AM05 predicts that Pt_Nb in WC-type niobium nitride (1 of 18 replaced) (remark: doubtful: it includes the strain energy of another functional's geometry) has a substitution energy E_sub of 4.61 eV.
r²SCAN+SOC gives Au5Cu (space group P4/mmm) a V/N of 16.4 Å3/atom.
r²SCAN+D3(BJ)-ATM predicts that the (0 1 0) face of monoclinic As3 B2 In2 P1 (space group Cm) (3.7 Å thick film) has a computed VBM–CBM gap of 1.47 eV.
HSE03 predicts that monoclinic Nb1 Ni1 O4 (space group C2/m) has a density of electronic states g(E) within roughly 0.4 eV on either side of the Fermi level of 0.104 states/eV per atom.
M11 predicts that Si_Sn^0 in tetragonal ordered Sn0.1Si0.9 (space group I-4) (40-site supercell) has a computed max. energy gap near EF of 5.457 eV and a computed energy gap between occupied and unoccupied states of 5.457 eV.
WC predicts that the (10-11) face of trigonal Ag2 Mg6 Pt1 (space group P-3m1) (11.0 Å thick film) has a density of electronic states g(E) within roughly 0.2 eV on either side of the Fermi level of 0.421 states/eV per atom.
hybrid DFT (HSE06) gives the (1 1 0) face of cubic Co1 Fe2 Ge1 (space group F-43m) (8.0 Å thick film) a computed VBM–CBM gap of 0.00 eV.
v2-sregTM predicts that cubic In1 Pt1 Zr6 (space group Pm-3) has a density of electronic states g(E) within roughly 0.4 eV on either side of the Fermi level of 1.053 states/eV per atom.
PBEsol+DMFT gives Y_Ir^0 in tetragonal Ir1 Rh1 Y2 (space group P4/mmm) (32-site supercell) a long-time d-shell moment in the paramagnet (maximum over sites) of 0.078 Bohr magnetons and a largest unscreened (instantaneous) d-shell local moment of 1.195 Bohr magnetons.
DFT (r2SCAN) predicts that Ca2MgHf9N3 (space group P-3m1) has a computed VBM–CBM gap of 0.00 eV.
DFT (LDA) gives the (1 0 0) face of orthorhombic La2 O1 Se2 (space group Cmc21) (4.2 Å thick film) (remark: doubtful: it includes the strain energy of another functional's geometry) a surface energy of 0.70 J/m^2.
DFT (LDA) gives Cl_C in rhombohedral graphite (carbon) (space group R-3m) (doped with 3.12% chlorine) (remark: doubtful) a net μ_spin per cell of 0.419 Bohr magnetons and a maximum local spin moment of 0.031 Bohr magnetons.